tetragonal BaSi₂P₂ (space group No. 105); r²SCAN; vibrational free energy at 50 K 46 meV per atom; vibrational free energy at 100 K 43 meV per atom; vibrational free energy at 200 K 29 meV per atom; vibrational free energy at 298 K 5 meV per atom; vibrational free energy at 600 K -108 meV per atom; vibrational free energy at 1000 K -316 meV per atom
monoclinic PtTe₂S₆ (space group No. 12); r2SCAN+rVV10; vibrational free energy at 50 K 37 meV per atom; vibrational free energy at 100 K 34 meV per atom; vibrational free energy at 200 K 16 meV per atom; vibrational free energy at 298 K -11 meV per atom; vibrational free energy at 600 K -136 meV per atom; vibrational free energy at 1000 K -360 meV per atom
rhombohedral LaRh₃ (space group No. 166); r²SCAN; vibrational free energy at 50 K 23 meV per atom; vibrational free energy at 100 K 17 meV per atom; vibrational free energy at 200 K -7 meV per atom; vibrational free energy at 298 K -44 meV per atom; vibrational free energy at 600 K -198 meV per atom; vibrational free energy at 1000 K -463 meV per atom
zinc blende cadmium oxide; r²SCAN; vibrational free energy at 50 K 47 meV per atom; vibrational free energy at 100 K 43 meV per atom; vibrational free energy at 200 K 26 meV per atom; vibrational free energy at 298 K 0.0 meV per atom; vibrational free energy at 600 K -119 meV per atom; vibrational free energy at 1000 K -333 meV per atom
cubic Ru₂ZrGe (space group No. 225); r²SCAN; vibrational free energy at 50 K 34 meV per atom; vibrational free energy at 100 K 31 meV per atom; vibrational free energy at 200 K 16 meV per atom; vibrational free energy at 298 K -10 meV per atom; vibrational free energy at 600 K -133 meV per atom; vibrational free energy at 1000 K -355 meV per atom
rhombohedral Ba₃NiO₄ (space group No. 148); r2SCAN+U; vibrational free energy at 50 K 39 meV per atom; vibrational free energy at 100 K 35 meV per atom; vibrational free energy at 200 K 17 meV per atom; vibrational free energy at 298 K -12 meV per atom; vibrational free energy at 600 K -139 meV per atom; vibrational free energy at 1000 K -367 meV per atom
YCuZnAs2 (space group P3m1); r²SCAN; vibrational free energy at 50 K 26 meV per atom; vibrational free energy at 100 K 22 meV per atom; vibrational free energy at 200 K 0.0 meV per atom; vibrational free energy at 298 K -33 meV per atom; vibrational free energy at 600 K -178 meV per atom; vibrational free energy at 1000 K -429 meV per atom
tetragonal CuGaSiSe₄ (space group No. 82); r²SCAN; vibrational free energy at 50 K 33 meV per atom; vibrational free energy at 100 K 29 meV per atom; vibrational free energy at 200 K 9 meV per atom; vibrational free energy at 298 K -22 meV per atom; vibrational free energy at 600 K -157 meV per atom; vibrational free energy at 1000 K -396 meV per atom
monoclinic LiGaBr₃ (space group No. 11); r2SCAN+rVV10; vibrational free energy at 50 K 24 meV per atom; vibrational free energy at 100 K 17 meV per atom; vibrational free energy at 200 K -9 meV per atom; vibrational free energy at 298 K -46 meV per atom; vibrational free energy at 600 K -203 meV per atom; vibrational free energy at 1000 K -472 meV per atom
cubic Ti₄Ni₂O (space group No. 227); r²SCAN; vibrational free energy at 50 K 46 meV per atom; vibrational free energy at 100 K 44 meV per atom; vibrational free energy at 200 K 33 meV per atom; vibrational free energy at 298 K 12 meV per atom; vibrational free energy at 600 K -92 meV per atom; vibrational free energy at 1000 K -288 meV per atom
tetragonal KNaSmNbO₅ (space group No. 129); r²SCAN; vibrational free energy at 50 K 58 meV per atom; vibrational free energy at 100 K 55 meV per atom; vibrational free energy at 200 K 43 meV per atom; vibrational free energy at 298 K 23 meV per atom; vibrational free energy at 600 K -77 meV per atom; vibrational free energy at 1000 K -266 meV per atom
rhombohedral HgIn₄As₄Se (space group No. 160); r2SCAN+rVV10; vibrational free energy at 50 K 24 meV per atom; vibrational free energy at 100 K 17 meV per atom; vibrational free energy at 200 K -9 meV per atom; vibrational free energy at 298 K -47 meV per atom; vibrational free energy at 600 K -206 meV per atom; vibrational free energy at 1000 K -476 meV per atom